DFT results

[r2SCAN+U] Mn4O5 (space group #11): calculated band gap = 0.00 eV
[HSE] KCaSb (space group #216): calculated band gap = 2.48 eV
[r²SCAN] AgMnInTe3 (space group Cm): net spin moment = 0.00 μ_B/atom
[r2SCAN+rVV10] ThRuC6 (space group #191): ρ_calc = 7.03 g/cm^3, crystal binding energy relative to isolated atoms = 7.49 eV per atom, DOS at the Fermi level = 0.372 per eV per atom
[r2SCAN+D4] Hg5O4I2 (space group P-1): net spin moment = 0.00 μ_B/atom
[r2SCAN+rVV10] NiSe6Cl2 (space group #2): enthalpy of formation = -0.27 eV per atom
[a study of an altermagnet's splitting in HSE06 (with r2SCAN's k-mesh correction)] CoIBr (space group I212121) (remark: from a coarse k-mesh): average altermagnetic spin splitting (HSE06) = 0.084 eV
[r²SCAN] Fe4NiAl8 (space group R-3m): calculated band gap = 0.00 eV
[r2SCAN+rVV10] cesium tetrabromopalladate(II) (Cs2PdBr4) (space group #136): enthalpy of formation = -1.36 eV per atom
[GGA-PBE] Ba2CaIrO6 (space group #225): enthalpy of formation = -2.15 eV per atom
[PBEsol+DMFT at 600 K with a fixed double counting] Mn2Be (space group #140), double counting: fixed, kelvin: 600: smaller of the magnetic-ion shares of the valence and conduction band edge states in DMFT, taken as 0 when no gap exists or a wide band sets it = 0.0 %
[r2SCAN+rVV10] Cs3Ca2MgBi3 (space group #67): ρ_calc = 4.95 g/cm^3, energy relative to competing phases = 5 meV atom⁻¹, crystal binding energy relative to isolated atoms = 2.63 eV per atom